Computed values

1. amorphous Ga-Zn oxide (Ga:Zn = 1:2), O atom (bonded to 3 Ga and 1 Zn at 1.88 to 2.10 Å), defect-free, quenched sample 2: r2SCAN with semicore states (remark: such values missed their lab check; a learned potential made the glass) C_Q(¹⁷O) 2.17 MHz